Task: estimate the r²SCAN result for Sr2PdCuGa4 (No. 38).
Answer: spectral width of the hyperbolic regime 0.00 eV and mean ε2 over 800–2500 nm (interband only, no Drude term) 32

Task: estimate the r²SCAN result for CsTa(AsO4)2 (C2/m).
Answer: mean Bader charge on cesium atoms 0.92 e, mean Bader charge on tantalum atoms 3.14 e, mean Bader charge on arsenic atoms 2.87 e and mean Bader charge on oxygen atoms -1.23 e

Q: What does r²SCAN give for LiBaInO3 (No. 11)?
A: The effective hole mass along a direction tilted 3° from the c axis is 1.9 mₑ, the mh* along b is 5.0 mₑ and the hole effective mass at 3 degrees from the direction perpendicular to the bc plane is 8.7 mₑ.

Q: What does r2SCAN+U give for CaCu3V4O12 (No. 148)?
A: The unsigned quadrupole coupling constant (QCC) of Cu is 39.3 MHz and the highest nuclear quadrupole resonance frequency of copper is 19.7 MHz.

Q: What does r²SCAN give for yttrium titanium tantalate (No. 163)?
A: The electron effective mass for density of states calculations is 8.9 mₑ, the effective density of states in the conduction band at 300 K is 6.7e+20 per cm³, the splitting between the lowest and second-lowest conduction bands is 0.00 eV, the effective mass of a hole (m*h) is 2.7 mₑ, the effective hole mass for density of states calculations is 8.0 mₑ and the 300 K effective density of valence-band states NV is 5.7e+20 per cm³.

Task: estimate the r2SCAN+rVV10 result for NbOICl2 (No. 5).
Answer: distance to the convex hull 3 meV/atom, cohesive energy 4.46 eV per atom, D_calc 3.91 g/cm^3 and SOC-corrected formation energy -1.718 eV per atom

Task: estimate the r²SCAN result for TaCoRh (No. 194).
Answer: density of electronic states at εF 0.48 per eV per atom

Q: What does r2SCAN+rVV10 give for silicon ditelluride (No. 14)?
A: The second-order elastic constant C44 is 15.7 GPa, the second-order elastic constant C55 is 3.4 GPa, the second-order elastic constant C66 is 14.6 GPa, the second-order elastic constant C15 is 2.8 GPa, the second-order elastic constant C25 is -2.3 GPa and the second-order elastic constant C35 is -3.4 GPa.

Task: estimate the r2SCAN+rVV10 result for BaAg2SeS (No. 108).
Answer: pressure derivative of the band gap -39.2 meV/GPa, calculated volume deformation potential of the band gap aV 1.66 eV, calculated direct band gap deformation potential ∂Eg,dir/∂ln V 1.17 eV and inverse volume compressibility 42.3 GPa

Q: What does r2SCAN+rVV10 give for C16H26FeSe2Si2 (No. 2)?
A: The electron effective mass is 12.00 mₑ.

Q: What does r2SCAN+U give for Mg14CoVO16 (No. 123)?
A: The highest spin moment in any atom-centred sphere is 2.59 Bohr magnetons.

Q: What does r²SCAN give for WCrMnGa (No. 216)?
A: The per-atom electron population of the occupied W(5d) states is 4.9, the W 5d-band center vs. EF (occupied states) is -3.37 eV, the per-atom electron population of the occupied Cr(3d) states is 5.3, the Cr 3d-band center vs. EF (occupied states) is -2.39 eV, the per-atom electron population of the occupied Mn(3d) states is 5.9 and the Mn 3d-band center vs. EF (occupied states) is -2.36 eV.

Q: What does r2SCAN+rVV10 give for TiTaSe4 (No. 12)?
A: The electric field gradient Vzz at Ti is -3.14 ×10²¹ V/m², the quadrupole asymmetry parameter for titanium is 0.20, the unsigned quadrupole coupling constant (QCC) of Ti is 18.8 MHz, the highest nuclear quadrupole resonance frequency of titanium is 4.00 MHz, the electric field gradient Vzz at Ta is -15.4 ×10²¹ V/m² and the quadrupole asymmetry parameter for tantalum is 0.26.

Q: What does r²SCAN give for Ti3Ta2Mo3 (No. 71)?
A: The NN Ti–Mo separation is 2.60 Å and the NN Ta–Mo separation is 2.63 Å.

Q: What does r²SCAN give for CaOs2P2 (No. 139)?
A: The density of electronic states at εF is 0.26 per eV per atom.

Q: What does r²SCAN give for Ca3Ni8Cu (No. 166)?
A: The smallest nickel–nickel separation d_min is 2.38 Å, the NN Ni–Cu separation is 2.54 Å and the NN Ca–Ni separation is 2.86 Å.

Q: What does r2SCAN+rVV10 shifted to the HSE06 gap give for KAgYBr5 (No. 15)?
A: The photon energy hν at the 1 per micron onset of direct absorption is 4.54 eV, the calculated absorption onset relative to the band gap is 0.18 eV, the photon energy hν at the 10 per micron onset of direct absorption is 4.81 eV, the α_dir(589 nm) is 0.00 per μm and the limiting efficiency of a 0.5-micrometre-thick solar cell based on the direct absorption spectrum is 0.0 %.

Q: What does r2SCAN+U+rVV10 give for Tl2PbMnCl6 (No. 2)?
A: The Mn-projected spin moment magnitude from a calculation with spin-orbit coupling is 4.46 Bohr magnetons.

Q: What does r²SCAN give for Ca5Cu2In (I4/mcm)?
A: The intraband plasma frequency is 2.30 eV, the vF,rms is 3.24 ×10⁵ m/s, the resistivity–mean free path product (ρλ) is 32.6 ×10⁻¹⁶ Ω m², the minimum plasma energy ħω_p is 2.27 eV, the plasma frequency along the direction where it is highest is 2.34 eV and the electrical resistivity times electron mean free path (ρ·λ) for transport along the best axis is 32.1 ×10⁻¹⁶ Ω m².

Q: What does r²SCAN give for Nb2Pd4Pt (No. 12)?
A: The mean Bader charge on niobium atoms is 1.46 e, the mean Bader charge on palladium atoms is -0.52 e and the mean Bader charge on platinum atoms is -0.85 e.

Task: estimate the r2SCAN+rVV10 result for GeBr4 (P21/c).
Answer: hole effective mass at 7 degrees from the direction perpendicular to the bc plane 4.0 mₑ, mh* along b 6.4 mₑ and effective hole mass along a direction tilted 7° from the c axis 8.1 mₑ

Task: estimate the r²SCAN result for GdNiGa4 (No. 63).
Answer: second-order elastic constant C44 44.4 GPa, second-order elastic constant C55 70.8 GPa and second-order elastic constant C66 51.5 GPa

Q: What does r²SCAN give for rock-salt ytterbium monoxide?
A: The ε2^inter(0.5 eV) is 21, the ε2^inter(0.75 eV) is 23, the ε2^inter(1 eV) is 21, the ε2^inter(1.25 eV) is 14, the ε2^inter(1.5 eV) is 9.9 and the ε2^inter(2 eV) is 6.3.

Task: estimate the r²SCAN result for Np2Be4AlSi3 (P-4m2).
Answer: volume 14.7 Å³/atom